| Crystal | Symmetry | Method | Tc (μ* = 0.10) [K] | Tc (μ* = 0.16) [K] |
|---|---|---|---|---|
| indium tin antimonide InSnSb | P3m1 | r²SCAN | 2.5 | 1.2 |